Formula, Symmetry, System, Functional, Remark, Result
GaAl7N8, Cm, "Pt on Al's site, an ordered alloy, on the 2a site with 4 N neighbours at a mean 1.90 Å", r²SCAN, the spin is unsure, "number of unpaired electrons in the -3 charge state 0.0; local magnetic moment on the Pt atom in charge state +2, within its PAW sphere 0.42 μ_B; local magnetic moment on the Pt atom in charge state +1, within its PAW sphere 0.87 μ_B; local magnetic moment on the Pt atom in charge state 0, within its PAW sphere 1.40 μ_B; local magnetic moment on the Pt atom in charge state -1, within its PAW sphere 0.98 μ_B; local magnetic moment on the Pt atom in charge state -2, within its PAW sphere 0.52 μ_B"
B-tantalum(V) oxide, -, substitutional Ga on the Ta site (Ga(Ta)), r²SCAN, -, "number of unpaired electrons in the 0 charge state 0.0; number of unpaired electrons in the -1 charge state 1; number of unpaired electrons in the -2 charge state 0.0; local magnetic moment on the Ga atom in charge state -1, within its PAW sphere -0.01 μ_B"
cristobalite-like GeSe2, I-42d, Ga on Ge's site, r²SCAN+rVV10, -, number of unpaired electrons in the +1 charge state 0.0; number of unpaired electrons in the 0 charge state 1; number of unpaired electrons in the -1 charge state 0.0
alpha-gallia, -, substitutional Ti on the Ga site (Ti(Ga)), r²SCAN, -, number of unpaired electrons in the +1 charge state 0.0; number of unpaired electrons in the 0 charge state 1
zinc-blende GeSi, F-43m, Li on Ge's site, r²SCAN, -, "number of unpaired electrons in the 0 charge state 1; number of unpaired electrons in the -1 charge state 0.0; number of unpaired electrons in the -2 charge state 1; local magnetic moment on the Li atom in charge state 0, within its PAW sphere 0.06 μ_B; local magnetic moment on the Li atom in charge state -2, within its PAW sphere 0.00 μ_B"
ordered Hf0.5Zr0.5O2, #65, substitutional La on the Hf site (La(Hf)), r²SCAN, -, number of unpaired electrons in the 0 charge state 1; number of unpaired electrons in the -1 charge state 0.0
t-zirconium oxide, -, substitutional Cr on the Zr site (Cr(Zr)), r²SCAN, a lower state may be missing, number of unpaired electrons in the -4 charge state 4
ZnInGaO4, R3m, Au on Zn's site, r²SCAN, the spin is unsure, "number of unpaired electrons in the +2 charge state 1; number of unpaired electrons in the +1 charge state 0.0; number of unpaired electrons in the 0 charge state 1; number of unpaired electrons in the -1 charge state 0.0; local magnetic moment on the Au atom in charge state +2, within its PAW sphere 0.22 μ_B; local magnetic moment on the Au atom in charge state 0, within its PAW sphere 0.49 μ_B"
2H-MoSe2, P63/mmc, Hf on Mo's site, r²SCAN+rVV10, the spin is unsure, "number of unpaired electrons in the -1 charge state 1; number of unpaired electrons in the -2 charge state 0.0; local magnetic moment on the Hf atom in charge state -1, within its PAW sphere 0.07 μ_B"
wurtzite CdS, P63mc, C on Cd's site, r²SCAN+rVV10, -, "number of unpaired electrons in the +2 charge state 0.0; number of unpaired electrons in the +1 charge state 1; number of unpaired electrons in the 0 charge state 0.0; local magnetic moment on the C atom in charge state +1, within its PAW sphere 0.38 μ_B"
zinc-blende GaAs, F-43m, C on Ga's site, r²SCAN, -, "number of unpaired electrons in the +1 charge state 0.0; number of unpaired electrons in the 0 charge state 1; number of unpaired electrons in the -1 charge state 0.0; local magnetic moment on the C atom in charge state 0, within its PAW sphere 0.16 μ_B"
ZnO (zinc(II) oxide), -, substitutional N on the O site (N(O)), r²SCAN, the spin is unsure, "number of unpaired electrons in the +1 charge state 2; number of unpaired electrons in the 0 charge state 1; number of unpaired electrons in the -1 charge state 0.0; local magnetic moment on the N atom in charge state +1, within its PAW sphere 0.54 μ_B; local magnetic moment on the N atom in charge state 0, within its PAW sphere 0.38 μ_B"